Simulation summary

| formula | system | theory | Co-C distance at the transition state (a bond that the reaction breaks) [Å] | lower bound on the transition state's imaginary frequency [cm-1] |
|---|---|---|---|---|
| unpassivated Nb(110) surface | reaction CoCp(CO)2 → Co(C5H5)(CO)* + CO* (dissociative adsorption), 1.23 nm² cell | r²SCAN+rVV10 | 2.52 | 118 |